Simulation summary

DFT-r2SCAN gives the (201) surface of Ca2GeB2O7 (space group P-421m) (ending in O over O, O and B) an outer atoms move out from slab middle (O) of -0.39 Å.
DFT-r2SCAN gives the (001) surface of Sr2CuFeO3S (space group P4/nmm) (ending in O over Sr) an outer atoms move out from slab middle (O) of -0.01 Å.
DFT-r2SCAN gives the (100) surface of LaAgTiO4 (space group P4/nmm) (ending in LaAgTiO4 over LaAgTiO4) an outer atoms move out from slab middle (Ag) of -0.77 Å, an outer atoms move out from slab middle (La) of -0.14 Å and an outer atoms move out from slab middle (Ti) of 0.01 Å.
DFT-r2SCAN predicts that the (011) surface of Mg5In6Sn (space group Immm) (ending in half a plane of Sn over In) has an outer atoms move out from slab middle (Sn) of -0.21 Å.
DFT-r2SCAN predicts that the (110) surface of C15 YAl<sub>2</sub> (terminated by a half layer of Al, with YAl beneath) has an outer atoms move out from slab middle (Al) of -0.19 Å.
r2SCAN+rVV10 predicts that the (110) surface of antiperovskite Sr3SnO (space group Pm-3m) (ending in half a plane of Sr over SrSnO) has an outer atoms move out from slab middle (Sr) of -0.39 Å.
DFT-r2SCAN gives the (100) surface of NbNiB<sub>2</sub> (space group Pnma) (terminated by a half layer of Ni, with Nb beneath) an outer atoms move out from slab middle (Ni) of -0.06 Å.
DFT-r2SCAN predicts that the (100) surface of Ti<sub>3</sub>Te (space group I-4) (Ti-terminated, with Te beneath) has an outer atoms move out from slab middle (Ti) of -0.43 Å.
r2SCAN+U predicts that the (101) surface of SrV<sub>3</sub>O<sub>7</sub> (space group Pmmn) (terminated by O (out of VO), with 2 O, Sr, V (out of VO) and 2 O beneath) has an outer atoms move out from slab middle (O) of -0.33 Å.
DFT-r2SCAN gives the (010) surface of BaBi<sub>2</sub>B<sub>4</sub>O<sub>10</sub> (space group P2<sub>1</sub>/c) (terminated by O (out of BaBO<sub>2</sub>), with a half layer of O, O, BaBO (out of BaBO<sub>2</sub>) and B beneath) an outer atoms move out from slab middle (O) of 0.00 Å.
r2SCAN+rVV10 gives the (100) surface of CH<sub>5</sub>B<sub>9</sub>Br<sub>5</sub>Cs (space group P4/nmm) (H-terminated, with 2 Br and B beneath) an outer atoms move out from slab middle (H) of 0.11 Å.
DFT-r2SCAN gives the (110) surface of LaRhSi<sub>2</sub> (space group Cmcm) (La-terminated, with Si beneath) an outer atoms move out from slab middle (La) of -0.19 Å.
DFT-r2SCAN gives the (221) surface of Dy2Ni3B6 (space group Cmmm) (ending in 2 B over B) an outer atoms move out from slab middle (B) of -0.17 Å.
DFT-r2SCAN predicts that the (100) surface of La3CuN3 (space group P4/mmm) (ending in half a plane of La2N over LaCuN2) has an outer atoms move out from slab middle (La) of -0.22 Å and an outer atoms move out from slab middle (N) of -0.41 Å.
r2SCAN+U gives the (10-10) surface of h-MnInO<sub>3</sub> (space group P6<sub>3</sub>cm) (O-terminated, with MnInO, O and MnInO<sub>3</sub> beneath) an outer atoms move out from slab middle (O) of -0.06 Å.
DFT-r2SCAN predicts that the (10-10) surface of Ni<sub>2</sub>Si (space group P-62m) (Ni-terminated, with Si, Ni and Ni<sub>2</sub>Si beneath) has an outer atoms move out from slab middle (Ni) of -0.09 Å.
DFT-r2SCAN gives the (0001) surface of ordered Ta<sub>0.5</sub>Nb<sub>0.5</sub>C (space group R-3m) (terminated by a half layer of Nb, with C beneath) an outer atoms move out from slab middle (Nb) of -0.30 Å.
DFT-r2SCAN gives the (100) surface of CaLaPtCu (space group Amm2) (terminated by a half layer of CaPt, with LaCu beneath) an outer atoms move out from slab middle (Ca) of -0.02 Å and an outer atoms move out from slab middle (Pt) of -0.28 Å.
DFT-r2SCAN gives the (10-10) surface of CaGa<sub>2</sub> (space group P6<sub>3</sub>/mmc) (terminated by a half layer of Ca, with Ga beneath) an outer atoms move out from slab middle (Ca) of -0.26 Å.
DFT-r2SCAN predicts that the (20-1) surface of Y<sub>4</sub>Al<sub>2</sub>O<sub>9</sub> (space group P2<sub>1</sub>/c) (terminated by a half layer of AlO<sub>2</sub>, with a half layer of Y<sub>4</sub>O<sub>5</sub>, a half layer of AlO<sub>2</sub> and AlO<sub>2</sub> beneath) has an outer atoms move out from slab middle (Al) of -0.31 Å.
r2SCAN+rVV10 gives the (11-1) surface of Ba<sub>5</sub>CrN<sub>5</sub> (space group C2/m) (N-terminated, with 2 Ba beneath) an outer atoms move out from slab middle (N) of -0.39 Å.
DFT-r2SCAN gives the (110) surface of HfTi<sub>4</sub>Bi<sub>4</sub> (space group I4/m) (Bi-terminated, with Ti beneath) an outer atoms move out from slab middle (Bi) of 0.01 Å.
DFT-r2SCAN predicts that the (111) surface of YAg (space group Pm-3m) (ending in half a plane of Ag over Y) has an outer atoms move out from slab middle (Ag) of -0.38 Å.
DFT-r2SCAN gives the (100) surface of monoclinic Sc<sub>2</sub>O<sub>3</sub> (terminated by a half layer of O, with ScO beneath) an outer atoms move out from slab middle (O) of -0.26 Å.
DFT-r2SCAN gives the (100) surface of cobaltite (CoAsS) (AsS-terminated, with 2 Co beneath) an outer atoms move out from slab middle (S) of -0.07 Å and an outer atoms move out from slab middle (As) of -0.07 Å.
DFT-r2SCAN gives the (11-20) surface of La3CuSiS7 (space group P63) (ending in half a plane of Cu2Si2S2 over 2 S) an outer atoms move out from slab middle (Cu) of -0.33 Å, an outer atoms move out from slab middle (Si) of -0.70 Å and an outer atoms move out from slab middle (S) of -0.09 Å.
DFT-r2SCAN gives the (10-11) surface of SrRh<sub>2</sub>O<sub>6</sub> (space group P-31m) (terminated by 2 O, with Rh beneath) an outer atoms move out from slab middle (O) of -0.02 Å.
DFT-r2SCAN predicts that the (110) surface of Rb (space group Im-3m) (ending in Rb over Rb) has an outer atoms move out from slab middle (Rb) of 0.00 Å.
DFT-r2SCAN predicts that the (101) surface of MgSnP2 (space group I-42d) (ending in half a plane of P over Mg, P and Sn) has an outer atoms move out from slab middle (P) of -0.40 Å.
DFT-r2SCAN predicts that the (0001) surface of EuAl<sub>2</sub>Ge<sub>2</sub> (space group P-3m1) (Al-terminated, with Ge beneath) has an outer atoms move out from slab middle (Al) of -0.18 Å.
DFT-r2SCAN gives the (103) surface of YbRh<sub>2</sub>Si<sub>2</sub> (space group I4/mmm) (Rh-terminated, with Si beneath) an outer atoms move out from slab middle (Rh) of -0.18 Å.
DFT-r2SCAN gives the (31-2) surface of Sc<sub>2</sub>Zr<sub>3</sub>C<sub>4</sub> (space group C2/m) (Sc-terminated, with Zr<sub>3</sub>C<sub>4</sub> beneath) an outer atoms move out from slab middle (Sc) of -0.03 Å.